Crystal; System; Functional; Remark; ¹¹⁵In quadrupolar coupling constant C_Q [MHz]; Quadrupolar asymmetry parameter ηQ
reduced-density amorphous InGaZnO4 (ρ = 5.24 g cm⁻³); "In atom (neighbours O at 2.09, 2.10, 2.15, 2.28, 2.34 and 2.40 Å; nearest metal Zn at 3.17 Å; 2.78 Å from the defect) at interstitial H (charge +1; as a hydroxyl; nearest metals Zn at 2.5 Å, Zn at 2.5 Å, In at 2.8 Å, In at 2.8 Å and Ga at 2.9 Å)"; LAK on r2SCAN geometries; "such values missed their lab check, which had only other elements; a learned potential made the glass; includes a lasting rearrangement of the glass"; -240; 0.85